Simulation summary

With r2SCAN+rVV10, we obtain for a neutral Mo vacancy in MoCo2Al [P4/mmm] (32-atom cell, from the pure elements) an E$_{form}$ of 3.46 eV.
Calculations on the (0001) facet of Ag$_3$InGa$_3$ [P6$_3$/mmc] (9.5 Å slab) with GGA-PBEsol yield an E$_{vac}$ − E$_F$ of 4.37 eV.
Calculations on an iron-for-nickel substitution in YbNi$_4$Cd [F$\bar{4}$3m] (on 1 of 16 sublattice sites) with HSE06 yield a spin polarization ratio near the Fermi energy of -38.61 % and a largest local magnetic moment (spin contribution) of 3.262 μ_B.
With evGW@r2SCAN, we obtain for KInAu$_2$I$_4$ [I222] (remark: doubtful: the step to a band edge, which was taken from another method's bands, may not hold here) a calculated energy band gap of 4.08 eV.